First-principles data

compound & symmetry & case & method & remark & result \\
\hline
initially bare Ni(100), after adsorbing 12.5 S per nm² & - & 0.96 nm² cell & r²SCAN+rVV10 & a rebuilt layer, which a real surface needn't reach; this coverage is unstable against its neighbours, or a lower structure was missed; this method missed its lab check on level shifts & electron work function 5.45 eV; work-function difference, modified minus unmodified surface 0.40 eV \\
scandium trialuminide & Pm-3m & free-standing (110) nanofilm (thickness 1.88 nm), 13-atomic-layer slab with two Al-terminated surfaces & r2SCAN meta-GGA & this method missed its lab check on elements' work functions & Φ 4.10 eV \\
CH3O adsorbed on Mo(321) & - & 1.11 nm² surface supercell & rev-vdW-DF2 & - & WF at 8.1 per nm² 2.69 eV; q_Bader per adsorbate (average, 8.1 nm⁻²) -0.62 e; WF at 9.0 per nm² 2.42 eV; q_Bader per adsorbate (average, 9.0 nm⁻²) -0.62 e; WF at 10.8 per nm² 2.22 eV; q_Bader per adsorbate (average, 10.8 nm⁻²) -0.62 e \\
initially unpassivated copper (111) surface with oxygen adsorbed to an areal density of 9.1 atoms/nm² & - & surface unit cell of 0.66 nm² & RPBE//r²SCAN+rVV10 & a rebuilt layer, which a real surface needn't reach; r2SCAN+rVV10 missed its lab check on level shifts & electron work function 4.52 eV; work-function difference, modified minus unmodified surface -0.15 eV \\